DFT results

Formula & Symmetry & System & Functional & Result \\
\hline
triclinic Be2GeSiAs2P2 & P1, no. 1 & - & MACE-MPA-0+D3(BJ) (machine-learned potential) & Voigt–Reuss–Hill shear modulus 49.23 GPa; isotropic Young's modulus in the Voigt–Reuss–Hill (VRH) scheme 125.9 GPa; frequency of the highest optical mode at Γ in the computed cell 588.3 cm^-1; ΔE_mix vs. I-4 Be2GeSiP4 and I-4 Be2GeSiAs4 -4.464 meV per atom; Poisson's ratio νH in the Hill approximation 0.279; polycrystalline P-wave velocity 6.448 km/s \\
trigonal Cs2ScCoBr6 (10-10) surface & P-3m1, no. 164 & slab thickness = 13.1 Å & LDA & max. atomic spin moment ms 1.965 μB \\